Calculated properties

Within mBEEF, Moᵢ⁰ in monoclinic molybdenum(VI) dichloride dioxide (MoO₂Cl₂) (space group Cc, No. 9) (30-atom supercell, referenced to the pure elements) (remark: doubtful: it includes the strain energy of another functional's geometry) is found to have an E_f of 0.6 eV.
Within r2SCAN+rVV10, Se_S⁰ (site 5 of 5) in trigonal Zn₅MgS₅Se (space group P3m1, No. 156) (48-atom supercell, referenced to the pure elements) is found to have an E_f of 0.4 eV.